Computed values

1. BCl3 adsorbed on β-Si3N4(0001) with 6.0 Si-H and 6.0 NH per nm², coverage 0.67 per nm², intact: HSE06-D3//r2SCAN+rVV10 (remark: not checked against measurements) adsorbate binding energy Eb (more negative = stronger binding) -0.68 eV
2. AlN (aluminum nitride), Pt_Al defect, charge -2, spin 1/2, about C1 symmetry, nucleus: Al with 4 N at 1.80 to 1.91 Å, 3.0 Å from the atom with the most spin: DD-PBE0 on HSE06 geometries (remark: the isotropic part lacks core polarization) ²⁷Al Fermi contact coupling A_iso 18.8 MHz, b(²⁷Al) = (A∥ − A_iso)/2 1.65 MHz
3. cyclo[CH2CH2CH2CH2CH]* → cyclo[CH2CH2CH2CHCH]* + H* step on D0₂₃-ZrAl3(110) (Al termination): harmonic transition-state theory on rev-vdW-DF2 (remark: this method missed its lab check on barriers) log10 k_fwd (s⁻¹) at 200 °C 3.8, log10 k_fwd (s⁻¹) at 300 °C 5.4, log10 k_fwd (s⁻¹) at 400 °C 6.5, log10 of the backward rate constant in site⁻¹ s⁻¹ at 300 °C and unit coverages 5.0
4. the reaction AlH(CH3)2* → AlH(CH3)* + CH3* on Al-terminated RuAl(100) precovered with 22.3 Ru per nm², 1.07 nm² cell: r2SCAN+rVV10//rev-vdW-DF2 (remark: the same calculation in rev-vdW-DF2 missed its lab check on clean surfaces' barriers; the layer has a lower arrangement that the search missed; the program warned about an electronic state; the layer is metastable; further bonds break past the saddle) coverage-induced shift of the transition-state energy from its clean-surface value, both relative to the gas phase -2.99 eV
5. the reaction Ir(cod)* → Ir(cyclo[CCH2CH2CHCHCH2CH2CH])* + H* on Ir(100), cod: 1,5-cyclooctadiene: rev-vdW-DF2 d(C–H) at the transition state for the bond being cleaved 1.43 Å, magnitude of the imaginary frequency at the transition state in the rigid-slab approximation 798 cm⁻¹, net adsorbate charge at the transition state from Bader analysis 0.20 e, E_ZPE(TS) − E_ZPE(IS) -0.19 eV
6. Nb4N3 [I4/mmm], Ni migration by the interstitial mechanism: optB86b-vdW on r2SCAN geometries (remark: not checked against measurements; a lower path may be missing) activation energy for migration within the (001) plane 3.63 eV, upper bound on the 3D migration barrier 4.54 eV, highest saddle-point energy along the Ni diffusion path relative to bulk Ni 5.48 eV
7. α-quartz silica, Hf_Si-As_Si associate, lowest-energy configuration for each charge state: HSE06 (remark: not checked against measurements) trace of the relaxation volume tensor for q = +1, EF at the VBM 16.6 Å³, relaxation volume in charge state +1 with the Fermi level at the conduction band minimum 33.4 Å³, linear strain dependence of the formation energy under in-plane biaxial tension on (001), defect charge +1, Fermi level pinned at the valence band edge -55 meV/%, minimum ∂E_form/∂ε over orientations, uniaxial tension along [100] with lateral relaxation, charge state +1, Fermi level at Ev -62 meV/%, upper limit over orientations of the formation energy vs. tensile strain slope, uniaxial stress along [100], charge +1, Fermi energy at the valence band edge 36 meV/%
8. AlAs (aluminum arsenide), Va_As defect, spin magnetic moments of 1 and 0 μB in charge states +2 and +1, respectively: DD-r2SCAN (remark: one charge is never the lowest (negative U)) (+2/+1) thermodynamic transition level above the valence band edge 0.36 eV, (+2/+1) thermodynamic transition level below the conduction band edge 1.99 eV
9. amorphous Ta2O5 with a surface OH concentration of 4.7 per nm², reaction O-H* + Ta(NtBu)(NEt2)3 → O-Ta(NtBu)(NEt2)2* + HNEt2 (first ligand exchange), surface cell area 1.27 nm²: ωB97M-V//r2SCAN+rVV10 (remark: r2SCAN+rVV10 missed its lab check on barriers; no saddle was found; one patch of a glass that a learned potential made; the barrier from the intact adsorbed state is unknown) overall reaction barrier, maximum energy rise from any state to a subsequent state, including product desorption 0.89 eV
10. β-gallium oxide, H_i-Fe_Ga associate, at the Ga site with 6 O neighbors (average distance 2.00 Å), spin moment 4 μB in the +2 charge state and 5 μB in the +1 charge state: r2SCAN (remark: the pair isn't bound at some charges) generalised configuration coordinate offset ΔQ between the +2 and +1 charge states 1.92 amu^½ Å, maximum atomic displacement between charge states +2 and +1 0.16 Å
11. TS2 for Mo–O bond cleavage in MoO2(OH)-OMoO2OH (MoO3 cluster model) by aqueous HF2⁻, 1 further explicit water, etchant at 1 mol/L, a path on which the metal first binds the new group; at this point: Mo-F forms and H transfer: B3LYP-D4/C-PCM Mo(central)–O(leaving) bond length 1.934 Å, imaginary frequency magnitude 430 cm⁻¹, forming Mo–F bond distance 2.344 Å, angle between the forming bond and the leaving-group bond 82 degrees
12. AlSb (F-43m) with Si replacing 3.12% of the Sb atoms (5.4×10²⁰ cm⁻³), periodic dopant array, charge state q = 0, cell fixed to the undoped r2SCAN+rVV10 lattice, no SOC: TASK on r2SCAN geometries (remark: not checked against measurements) doping-induced valence band edge shift (aligned at the host cores) 0.076 eV, spectral weight retained by the valence band edge 99 %, projection of the VBM state onto Si 2.3 %, CBM energy of the doped crystal relative to the pristine CBM, after alignment at the host cores 0.038 eV, retained spectral weight at the conduction band minimum (CBM) 99 %, proportion of the CBM wavefunction residing on Si 0.7 %
13. amorphous In-Ga-Zn oxide (In:Ga:Zn = 2:1:1), In atom (with a share of the trapped electrons; neighbours O at 2.11, 2.12, 2.13 and 2.18 Å; nearest metal Zn at 2.83 Å; 2.09 Å from the defect) at an O vacancy (charge 0; the missing O was bonded to 3 In and 1 Zn; nearest metals Zn at 1.5 Å, In at 2.1 Å, In at 2.1 Å, In at 2.6 Å and In at 3.5 Å): HSE06 on r2SCAN geometries (remark: such values missed their lab check, which had only other elements; a learned potential made the glass; it may ionize in a larger cell) ¹¹⁵In NQCC (C_Q) 153 MHz, electric field gradient asymmetry parameter 0.63
14. the reaction ScBr3(g) + 5/2 SiH3Cl(g) → ScSi(s) + 3/2 SiBr2(g) + 5/2 H2(g) + 5/2 HCl(g): r2SCAN+rVV10//rev-vdW-DF2 (remark: this method missed its lab check, putting depositions too far uphill) electronic reaction energy ΔEr 4.73 eV, reaction Gibbs energy at 200 °C with all gaseous species at partial pressures of 1 bar 2.97 eV, reaction Gibbs energy at 300 °C with all gaseous species at partial pressures of 1 bar 2.64 eV, reaction Gibbs energy at 400 °C with all gaseous species at partial pressures of 1 bar 2.30 eV
15. non-crystalline In-Ga oxide of metal composition In:Ga = 1:2, In atom (bonded to 5 O and 1 H; to 5 O without the defect; 1.91 Å from the defect) at interstitial H (charge -1; as H on metal; nearest metals Ga at 1.7 Å, In at 1.9 Å, Ga at 3.1 Å, Ga at 3.2 Å and In at 3.2 Å): r2SCAN (remark: not checked against measurements; a learned potential made the glass; usually not the lowest form at this charge; includes a lasting rearrangement of the glass; without the cell's charged background, about 0.2 eV higher per unit of positive charge; with the core hole its sign may differ) initial-state indium 1s core-electron binding energy minus its mean value in the film without defects -0.36 eV, In 1s binding energy shift without final-state effects, relative to the same atom in the absence of the defect -0.24 eV
16. Si–O bond cleavage in the silicon oxynitride cluster model SiF3-OSi(NH2)3 by H3PO4 in aqueous solution, explicit solvation by 3 further H2O, 1 mol dm⁻³ etchant, by an associative mechanism: r2SCAN-D4/SMD//B3LYP-D4 (remark: this method missed its lab check) ΔG(separated reactants → reactant complex) at 25 °C -12.2 kJ/mol, relative Gibbs energy of intermediate 1 (adduct, 25 °C, separated reactants = 0) -31.1 kJ/mol, Gibbs energy of the Si–O bond-forming transition state (TS2) at 25 °C measured from the reactants at infinite separation -10.6 kJ/mol, ΔG(separated reactants → adduct Int2) at 25 °C -38.9 kJ/mol, ΔG(TS3, 2 H transfers) vs. separated reactants at 25 °C -37.5 kJ/mol, Gibbs free energy change for forming the third intermediate (adduct) from the isolated reactants at 25 °C -41.7 kJ/mol